{"compound": "CSi2O6", "space_group": "C222, No. 21", "method": "PBEsol", "remark": "doubtful", "directional harmonic mean hole mass ⟨1/mh*⟩⁻¹ [m_0]": 2.422}
{"compound": "CsKH6PbO6", "space_group": "R3", "method": "r2SCAN", "remark": "doubtful", "directional harmonic mean hole mass ⟨1/mh*⟩⁻¹ [m_0]": 4.123}